DFT-PBE gives Mg2Hf2ZrTiO10 in Cm (remark: doubtful: it includes the strain energy of another functional's geometry) an energy of mixing from MgHfTiO5 and MgHfZrO5 in the Amm2 structure of 3.234 meV/atom.